Q: What does rVV10 give for H2CoO2 (C2/m)?
A: The average Co-site bond length (6 nearest neighbors) is 2.127 Å.